Simulation summary

Within r2SCAN on HSE06 geometries, C on N's site next to a vacancy of N in wurtzite AlN (P63mc) (charge +1, spin 1/2, about Cs symmetry, nucleus: Al with 3 N at 1.84 to 1.90 Å, 3.42 Å from the atom with the most spin) (remark: the isotropic part lacks core polarization) is found to have an isotropic ²⁷Al hyperfine coupling a of 49.8 MHz and an axial ²⁷Al hyperfine coupling b (A∥ = a + 2b) of 7.60 MHz.
Within PBEsol on HSE06 geometries, an aluminum–oxygen divacancy in theta-alumina (charge -2, spin 1/2, on the Al site with 4 O at a mean 1.77 Å and the O site with 3 Al at a mean 1.83 Å, about Cs symmetry, nucleus: Al with 6 O at 1.81 to 2.08 Å, part of the defect, 7.49 Å from the atom with the most spin) (remark: the isotropic part lacks core polarization) is found to have an isotropic ²⁷Al hyperfine coupling a of 0.83 MHz and an axial ²⁷Al hyperfine coupling b (A∥ = a + 2b) of 0.05 MHz.